Relaxed structures from a DFT study of phenol adsorbed on bare monoclinic ZrO2(-111)

They can include metastable forms and reference structures, such as a clean host or a free molecule. Learned potentials proposed many of the starting structures, and made any amorphous part.

A slab (C6H6O73Zr36), relaxed in r2SCAN+rVV10 with the first 36 atoms held:
121
Lattice="11.9703 0 0 -4.9808 11.1149 0 0 0 30" pbc="T T F"
O 8.003 3.232 5
O 2.352 6.937 5
O -3.298 10.642 5
O 10.682 0.442 5.446
O 5.032 4.147 5.446
O -0.619 7.852 5.446
O 4.436 0.532 5.537
O -1.214 4.237 5.537
O 5.106 7.942 5.537
O 8.232 0.659 5.926
Zr 9.528 2.347 5.899
O 2.582 4.364 5.926
Zr 3.877 6.052 5.899
O -3.069 8.069 5.926
Zr -1.773 9.757 5.899
O 1.8 2.027 6.142
O 8.12 5.732 6.142
O 2.47 9.437 6.142
Zr 3.832 2.599 6.155
Zr -1.819 6.304 6.155
Zr 4.501 10.009 6.155
Zr 6.307 0.128 6.431
Zr 0.589 0.353 6.428
Zr 0.657 3.833 6.431
Zr 6.909 4.058 6.428
Zr 6.976 7.538 6.431
Zr 1.258 7.763 6.428
O 5.876 2.143 6.948
O 0.226 5.848 6.948
O 6.546 9.553 6.948
O -0.562 2.257 7.149
O 5.758 5.962 7.149
O 0.108 9.667 7.149
O 8.593 3.098 7.498
O 2.943 6.803 7.498
O -2.708 10.508 7.498
O 3.777 2.957 8.138
O -1.87 6.672 8.136
O 4.445 10.379 8.137
O 6.697 0.218 8.512
O 1.046 3.923 8.508
O 7.362 7.623 8.511
O 0.242 0.306 8.738
O 6.562 4.007 8.736
O 0.912 7.716 8.739
Zr 5.545 2.065 9.048
Zr -0.108 5.774 9.048
Zr 6.203 9.487 9.064
O 4.251 0.473 9.198
O -1.407 4.182 9.169
O 4.918 7.88 9.192
Zr -0.282 2.293 9.284
Zr 6.045 5.999 9.283
Zr 0.398 9.708 9.296
Zr 8.618 3.616 9.512
Zr 2.967 7.32 9.517
Zr -2.681 11.01 9.513
O 9.749 1.732 9.632
O 4.088 5.43 9.603
O -1.549 9.131 9.615
Zr 2.803 3.843 9.748
Zr 8.461 0.12 9.774
Zr -2.853 7.538 9.753
O 1.784 1.891 10.065
O 8.098 5.602 10.065
O 2.447 9.307 10.077
O 7.3 1.98 10.303
O 1.645 5.688 10.297
O -3.985 9.384 10.28
O 4.567 2.945 10.666
O -1.091 6.627 10.675
O 5.194 10.324 10.666
O -0.21 2.912 11.283
O 6.064 6.503 11.303
O 0.438 10.245 11.318
O 8.912 3.666 11.65
O 3.256 7.354 11.654
O -2.361 11.067 11.665
O 2.463 3.762 11.85
O 8.128 0.06 11.892
O -3.2 7.47 11.853
O 0.206 0.188 12.324
Zr 1.456 1.828 12.297
Zr 7.678 2.082 12.375
Zr 7.75 5.567 12.377
Zr 2.032 5.772 12.375
Zr 2.112 9.26 12.385
Zr -3.615 9.484 12.368
Zr 4.512 3.316 12.645
Zr -1.136 7.02 12.649
O 0.893 7.577 12.636
O 6.545 3.89 12.659
Zr 5.189 10.731 12.699
O 6.422 8.966 12.817
O 5.762 1.552 12.921
Zr -1.206 3.571 12.869
Zr 5.124 7.277 12.885
Zr -0.512 10.964 12.923
O 0.137 5.225 12.969
O -1.695 9.047 13.198
O 9.541 1.724 13.262
O 3.302 1.784 13.344
O 3.901 5.375 13.269
O -2.34 5.468 13.358
O 3.987 9.148 13.377
O 0.238 2.491 13.804
O 6.654 6.405 13.807
O 1.011 10.065 13.82
H -0.412 1.149 14.538
O 11.295 0.21 14.829
H 1.654 1.369 15.347
C -4.522 10.698 15.286
H 6.497 8.775 15.381
C 1.635 0.302 15.52
C 7.412 9.327 15.546
C -3.428 8.684 16.039
C -2.223 10.757 16.015
H 3.659 0.213 16.213
H 8.492 7.618 16.225
C -2.256 9.393 16.276
H -1.374 8.889 16.648

A slab (C6H6O73Zr36), relaxed in r2SCAN+rVV10 with the first 36 atoms held:
121
Lattice="11.9703 0 0 -4.9808 11.1149 0 0 0 30" pbc="T T F"
O 8.003 3.232 5
O 2.352 6.937 5
O -3.298 10.642 5
O 10.682 0.442 5.446
O 5.032 4.147 5.446
O -0.619 7.852 5.446
O 4.436 0.532 5.537
O -1.214 4.237 5.537
O 5.106 7.942 5.537
O 8.232 0.659 5.926
Zr 9.528 2.347 5.899
O 2.582 4.364 5.926
Zr 3.877 6.052 5.899
O -3.069 8.069 5.926
Zr -1.773 9.757 5.899
O 1.8 2.027 6.142
O 8.12 5.732 6.142
O 2.47 9.437 6.142
Zr 3.832 2.599 6.155
Zr -1.819 6.304 6.155
Zr 4.501 10.009 6.155
Zr 6.307 0.128 6.431
Zr 0.589 0.353 6.428
Zr 0.657 3.833 6.431
Zr 6.909 4.058 6.428
Zr 6.976 7.538 6.431
Zr 1.258 7.763 6.428
O 5.876 2.143 6.948
O 0.226 5.848 6.948
O 6.546 9.553 6.948
O -0.562 2.257 7.149
O 5.758 5.962 7.149
O 0.108 9.667 7.149
O 8.593 3.098 7.498
O 2.943 6.803 7.498
O -2.708 10.508 7.498
O 3.776 2.97 8.137
O -1.873 6.662 8.137
O 4.451 10.378 8.136
O 6.693 0.213 8.51
O 1.047 3.923 8.512
O 7.366 7.628 8.508
O 0.243 0.307 8.739
O 6.562 4.011 8.737
O 0.912 7.713 8.737
Zr -0.104 5.77 9.048
Zr 6.212 9.479 9.047
Zr 5.534 2.078 9.064
O 4.249 0.471 9.19
O -1.4 4.179 9.197
O 4.913 7.887 9.167
Zr -0.272 2.299 9.296
Zr 6.039 5.999 9.284
Zr 0.395 9.704 9.283
Zr 8.62 3.6 9.513
Zr 2.968 7.321 9.512
Zr -2.683 11.026 9.516
O 9.753 1.721 9.616
O 4.1 5.437 9.632
O -1.562 9.135 9.603
Zr -2.847 7.548 9.747
Zr 8.449 0.128 9.753
Zr 2.811 3.826 9.773
O 1.778 1.897 10.077
O 8.104 5.596 10.064
O 2.449 9.307 10.066
O 7.316 1.975 10.279
O 1.65 5.685 10.303
O -4.005 9.394 10.296
O 4.525 2.914 10.666
O -1.083 6.649 10.666
O 5.229 10.331 10.675
O -0.229 2.839 11.317
O 6.112 6.619 11.283
O 0.415 10.211 11.302
O 8.94 3.659 11.665
O 3.263 7.371 11.65
O -2.393 11.059 11.654
O -3.187 7.468 11.849
O 8.102 0.061 11.853
O 2.479 3.766 11.892
O 6.527 3.894 12.322
Zr 7.778 5.534 12.297
Zr 1.444 1.851 12.384
Zr 7.688 2.075 12.368
Zr 2.029 5.787 12.375
Zr 2.101 9.273 12.377
Zr -3.617 9.478 12.375
O 0.225 0.169 12.633
Zr -1.137 7.022 12.644
Zr 5.186 10.725 12.648
Zr 4.521 3.321 12.699
O 0.896 7.597 12.656
O 5.754 1.558 12.817
Zr -1.18 3.556 12.923
O 0.114 5.259 12.924
Zr 5.115 7.277 12.869
Zr -0.525 10.983 12.885
O 6.458 8.932 12.969
O 9.609 1.639 13.195
O 3.893 5.428 13.263
O -2.347 5.491 13.342
O -1.748 9.081 13.269
O 3.318 1.738 13.377
O 3.981 9.174 13.357
O 0.343 2.655 13.819
O 6.559 6.197 13.803
O 1.005 10.111 13.807
H 5.912 4.852 14.542
O 5.655 3.911 14.833
C 6.795 3.292 15.284
H 5.868 1.355 15.366
H 7.971 5.091 15.355
C 6.775 1.918 15.534
C 7.964 4.022 15.523
C 7.913 1.286 16.024
C 9.094 3.372 16.012
H 7.875 0.218 16.204
H 9.989 3.953 16.212
C 9.077 2.007 16.265
H 9.966 1.51 16.633

A slab (C6H6O73Zr36), relaxed in r2SCAN+rVV10 with the first 36 atoms held:
121
Lattice="11.9703 0 0 -4.9808 11.1149 0 0 0 30" pbc="T T F"
O 8.003 3.232 5
O 2.352 6.937 5
O -3.298 10.642 5
O 10.682 0.442 5.446
O 5.032 4.147 5.446
O -0.619 7.852 5.446
O 4.436 0.532 5.537
O -1.214 4.237 5.537
O 5.106 7.942 5.537
O 8.232 0.659 5.926
Zr 9.528 2.347 5.899
O 2.582 4.364 5.926
Zr 3.877 6.052 5.899
O -3.069 8.069 5.926
Zr -1.773 9.757 5.899
O 1.8 2.027 6.142
O 8.12 5.732 6.142
O 2.47 9.437 6.142
Zr 3.832 2.599 6.155
Zr -1.819 6.304 6.155
Zr 4.501 10.009 6.155
Zr 6.307 0.128 6.431
Zr 0.589 0.353 6.428
Zr 0.657 3.833 6.431
Zr 6.909 4.058 6.428
Zr 6.976 7.538 6.431
Zr 1.258 7.763 6.428
O 5.876 2.143 6.948
O 0.226 5.848 6.948
O 6.546 9.553 6.948
O -0.562 2.257 7.149
O 5.758 5.962 7.149
O 0.108 9.667 7.149
O 8.593 3.098 7.498
O 2.943 6.803 7.498
O -2.708 10.508 7.498
O 3.77 2.957 8.131
O -1.872 6.657 8.141
O 4.443 10.385 8.14
O 6.691 0.197 8.514
O 1.044 3.924 8.507
O 7.368 7.623 8.511
O 0.241 0.305 8.736
O 6.562 4.015 8.738
O 0.922 7.719 8.736
Zr 6.202 9.486 9.047
Zr 5.555 2.072 9.069
Zr -0.112 5.765 9.051
O 4.26 0.462 9.237
O -1.404 4.18 9.21
O 4.918 7.886 9.17
Zr -0.268 2.303 9.287
Zr 6.05 5.997 9.289
Zr 0.386 9.701 9.292
Zr 8.604 3.584 9.538
Zr 2.977 7.303 9.486
Zr -2.689 11.015 9.502
O 9.762 1.724 9.616
O 4.097 5.441 9.612
O -1.572 9.128 9.573
Zr 8.446 0.167 9.774
Zr 2.812 3.825 9.759
Zr -2.849 7.537 9.754
O 1.781 1.89 10.069
O 8.111 5.587 10.079
O 2.464 9.305 10.082
O 7.31 1.977 10.271
O 1.654 5.689 10.298
O -4.007 9.389 10.3
O 4.525 2.939 10.639
O -1.061 6.668 10.675
O 5.22 10.341 10.672
O -0.211 2.873 11.295
O 6.103 6.589 11.291
O 0.396 10.078 11.354
O 3.263 7.38 11.629
O -2.362 11.029 11.631
O 8.913 3.629 11.704
O 8.095 0.053 11.893
O 2.49 3.77 11.881
O -3.168 7.464 11.859
Zr 7.771 5.524 12.337
Zr 2.206 9.185 12.252
Zr 1.429 1.861 12.368
O 6.486 3.893 12.422
Zr 2.043 5.786 12.374
Zr -3.615 9.46 12.38
Zr 7.697 2.074 12.534
O 0.254 0.167 12.585
Zr 5.209 10.731 12.646
O 5.685 1.465 12.653
Zr 4.513 3.29 12.662
Zr -1.12 7.016 12.655
O 0.933 7.618 12.722
Zr -0.604 11.005 12.83
Zr -1.174 3.556 12.902
O 0.133 5.271 12.904
Zr 5.161 7.253 12.911
O 6.465 8.956 12.977
O 9.746 1.609 13.149
O 3.29 1.702 13.339
O 3.902 5.438 13.262
O -2.32 5.473 13.341
O -1.735 9.094 13.29
O 3.976 9.153 13.359
O 0.37 2.679 13.802
O 6.656 6.307 13.794
O 1.064 10.097 13.894
H 1.537 10.691 14.486
O 7.463 2.245 14.585
H 5.914 4.413 14.768
C 5.531 3.511 15.237
C 6.34 2.353 15.284
C 4.314 3.545 15.926
H 3.716 4.447 15.875
C 5.912 1.285 16.091
H 6.574 0.435 16.223
C 3.873 2.454 16.66
C 4.695 1.335 16.755
H 2.917 2.48 17.166
H 4.389 0.49 17.362

A slab (C6H6O73Zr36), relaxed in r2SCAN+rVV10 with the first 36 atoms held:
121
Lattice="11.9703 0 0 -4.9808 11.1149 0 0 0 30" pbc="T T F"
O 8.003 3.232 5
O 2.352 6.937 5
O -3.298 10.642 5
O 10.682 0.442 5.446
O 5.032 4.147 5.446
O -0.619 7.852 5.446
O 4.436 0.532 5.537
O -1.214 4.237 5.537
O 5.106 7.942 5.537
O 8.232 0.659 5.926
Zr 9.528 2.347 5.899
O 2.582 4.364 5.926
Zr 3.877 6.052 5.899
O -3.069 8.069 5.926
Zr -1.773 9.757 5.899
O 1.8 2.027 6.142
O 8.12 5.732 6.142
O 2.47 9.437 6.142
Zr 3.832 2.599 6.155
Zr -1.819 6.304 6.155
Zr 4.501 10.009 6.155
Zr 6.307 0.128 6.431
Zr 0.589 0.353 6.428
Zr 0.657 3.833 6.431
Zr 6.909 4.058 6.428
Zr 6.976 7.538 6.431
Zr 1.258 7.763 6.428
O 5.876 2.143 6.948
O 0.226 5.848 6.948
O 6.546 9.553 6.948
O -0.562 2.257 7.149
O 5.758 5.962 7.149
O 0.108 9.667 7.149
O 8.593 3.098 7.498
O 2.943 6.803 7.498
O -2.708 10.508 7.498
O 3.775 2.961 8.137
O -1.875 6.657 8.136
O 4.445 10.373 8.139
O 6.694 0.216 8.513
O 1.044 3.921 8.511
O 7.364 7.622 8.509
O 0.241 0.306 8.738
O 6.564 4.009 8.739
O 0.913 7.714 8.736
Zr -0.106 5.771 9.048
Zr 6.209 9.481 9.048
Zr 5.539 2.072 9.06
O 4.25 0.472 9.201
O -1.402 4.179 9.204
O 4.92 7.884 9.189
Zr -0.275 2.296 9.29
Zr 6.04 5.996 9.287
Zr 0.393 9.703 9.288
Zr 8.617 3.595 9.517
Zr 2.969 7.318 9.514
Zr -2.684 11.021 9.517
O 9.744 1.722 9.607
O 4.096 5.433 9.613
O -1.564 9.132 9.592
Zr -2.848 7.545 9.747
Zr 8.446 0.132 9.762
Zr 2.807 3.831 9.764
O 1.775 1.895 10.075
O 8.102 5.589 10.077
O 2.452 9.306 10.069
O 7.304 1.978 10.303
O 1.652 5.687 10.297
O -4.008 9.39 10.292
O 4.543 2.935 10.662
O -1.079 6.655 10.661
O 5.229 10.346 10.673
O -0.25 2.825 11.31
O 6.09 6.55 11.305
O 0.407 10.191 11.307
O -2.397 11.037 11.646
O 8.909 3.642 11.674
O 3.271 7.357 11.652
O -3.186 7.467 11.844
O 8.109 0.061 11.866
O 2.476 3.767 11.873
Zr 7.785 5.525 12.319
Zr 1.43 1.84 12.367
Zr 7.677 2.071 12.408
Zr 2.04 5.78 12.376
Zr 2.109 9.256 12.368
Zr -3.615 9.471 12.373
O 6.514 3.889 12.508
O 0.222 0.166 12.646
Zr -1.13 7.021 12.64
Zr 4.506 3.293 12.674
O 0.904 7.582 12.652
Zr 5.183 10.717 12.652
O 5.736 1.53 12.807
Zr -1.177 3.563 12.916
O 0.124 5.252 12.908
Zr 5.134 7.264 12.895
O 6.441 8.941 12.923
Zr -0.52 10.964 12.905
O 9.588 1.649 13.256
O 3.286 1.727 13.331
O 3.898 5.406 13.288
O -2.325 5.484 13.318
O -1.752 9.071 13.28
O 3.984 9.162 13.363
O 0.345 2.665 13.809
O 6.657 6.321 13.822
O 1.011 10.068 13.798
H 7.212 5.187 14.881
O 7.691 4.361 15.192
C 6.816 3.377 15.447
H 5.053 4.616 15.398
C 5.431 3.606 15.519
H 8.389 1.929 15.611
C 7.317 2.087 15.647
C 4.578 2.555 15.846
H 3.514 2.741 15.929
C 6.444 1.047 15.956
H 6.836 0.049 16.099
C 5.078 1.272 16.058
H 4.408 0.461 16.319

A slab (C6H6O73Zr36), relaxed in r2SCAN+rVV10 with the first 36 atoms held:
121
Lattice="11.9703 0 0 -4.9808 11.1149 0 0 0 30" pbc="T T F"
O 8.003 3.232 5
O 2.352 6.937 5
O -3.298 10.642 5
O 10.682 0.442 5.446
O 5.032 4.147 5.446
O -0.619 7.852 5.446
O 4.436 0.532 5.537
O -1.214 4.237 5.537
O 5.106 7.942 5.537
O 8.232 0.659 5.926
Zr 9.528 2.347 5.899
O 2.582 4.364 5.926
Zr 3.877 6.052 5.899
O -3.069 8.069 5.926
Zr -1.773 9.757 5.899
O 1.8 2.027 6.142
O 8.12 5.732 6.142
O 2.47 9.437 6.142
Zr 3.832 2.599 6.155
Zr -1.819 6.304 6.155
Zr 4.501 10.009 6.155
Zr 6.307 0.128 6.431
Zr 0.589 0.353 6.428
Zr 0.657 3.833 6.431
Zr 6.909 4.058 6.428
Zr 6.976 7.538 6.431
Zr 1.258 7.763 6.428
O 5.876 2.143 6.948
O 0.226 5.848 6.948
O 6.546 9.553 6.948
O -0.562 2.257 7.149
O 5.758 5.962 7.149
O 0.108 9.667 7.149
O 8.593 3.098 7.498
O 2.943 6.803 7.498
O -2.708 10.508 7.498
O 3.774 2.944 8.142
O -1.882 6.661 8.14
O 4.436 10.35 8.132
O 6.688 0.22 8.508
O 1.045 3.914 8.513
O 7.36 7.603 8.514
O 0.244 0.307 8.735
O 6.569 4.01 8.732
O 0.91 7.713 8.737
Zr -0.115 5.777 9.046
Zr 5.536 2.061 9.052
Zr 6.229 9.475 9.057
O 4.246 0.474 9.228
O -1.394 4.174 9.209
Zr -0.272 2.287 9.29
Zr 6.036 5.987 9.295
O 4.937 7.875 9.266
Zr 0.396 9.711 9.301
Zr 8.624 3.592 9.492
Zr 2.959 7.308 9.503
Zr -2.696 10.993 9.541
O 9.734 1.732 9.581
O 4.073 5.423 9.562
O -1.548 9.131 9.604
Zr 8.448 0.129 9.747
Zr 2.8 3.828 9.758
Zr -2.854 7.564 9.774
O 1.785 1.879 10.085
O 8.107 5.586 10.087
O 2.454 9.298 10.066
O 7.299 1.983 10.301
O 1.646 5.684 10.299
O -3.994 9.384 10.274
O 5.231 10.409 10.623
O 4.595 2.977 10.673
O -1.093 6.641 10.662
O -0.257 2.768 11.323
O 0.446 10.255 11.311
O 6.023 6.313 11.362
O 8.898 3.65 11.642
O 3.28 7.329 11.638
O -2.437 11.044 11.719
O 8.132 0.053 11.857
O 2.472 3.749 11.857
O -3.227 7.422 11.871
Zr 7.843 5.466 12.278
Zr 1.444 1.805 12.367
Zr 7.689 2.062 12.387
Zr 2.033 5.747 12.381
Zr 2.086 9.263 12.374
Zr -3.618 9.437 12.521
Zr -1.114 6.994 12.638
O 0.929 7.556 12.633
O 6.322 8.857 12.566
Zr 5.183 10.677 12.609
O 0.186 0.137 12.692
Zr 4.531 3.306 12.655
O 6.585 3.9 12.786
Zr 5.046 7.278 12.823
O 5.771 1.548 12.879
Zr -1.165 3.513 12.937
O 0.133 5.216 12.914
Zr -0.523 10.949 12.943
O -1.535 8.998 13.005
O 9.549 1.683 13.275
O 3.329 1.781 13.347
O 3.913 5.38 13.292
O -2.345 5.423 13.366
O 3.97 9.135 13.363
O 0.358 2.633 13.819
O 1.044 10.088 13.809
O 6.739 6.481 13.907
H 7.255 7.192 14.336
O -3.822 8.947 14.552
H 1.997 0.254 15.091
C -2.805 9.239 15.369
C -2.375 10.571 15.509
H -2.446 7.203 15.938
C -2.099 8.228 16.029
C -1.224 10.865 16.238
H 4.076 0.783 16.332
C -0.958 8.539 16.758
C -0.501 9.85 16.854
H -0.41 7.743 17.25
H 0.404 10.076 17.401
